We ran r2SCAN+rVV10 on Mg3In2S6 (R3) and found that its net magnetic moment μ is 0.0 μB/atom.